We ran r2SCAN+SOC on cubic Ag1 H6 Ir1 K1 Rb1 [F4̄3m] and found that its formation energy is -0.13 eV/atom.